First-principles data

Calculations on an O atom (neighbours Ga at 1.88 Å (which has 5 O), Ga at 1.90 Å (4 O), Ga at 1.92 Å (4 O)) in amorphous In-Ga-O with In:Ga = 1:2 (defect-free, quenched sample 4, 1 eV broadening, energy scale calibrated to ZnO's measured peak) with LAK with a full core hole on r²SCAN geometries (remark: such values missed their lab check; a learned potential made the glass) yield an onset of the O K-edge absorption (where the cross-section reaches 0.25 Mb) of 532.62 eV, a centroid of the O K-edge absorption (over 528 to 548 eV) of 538.52 eV, a peak energy of the O K-edge absorption (1st of 3 peaks) of 535.0 eV, a peak energy of the O K-edge absorption (2nd of 3 peaks) of 539.8 eV and a peak energy of the O K-edge absorption (3rd of 3 peaks) of 544.5 eV.